Calculated properties

| Compound | Space group | Method | B_R (300 K, PBEsol) [GPa] |
|---|---|---|---|
| Li₃Pd₄In₄ | Pm, No. 6 | PBEsol, Reuss's bound at 300 K | 83 |